Calculated properties

RuO2 in P42/mnm, neutral O vacancy by r2SCAN meta-GGA -> change in net magnetic moment per vacancy 0.77 μB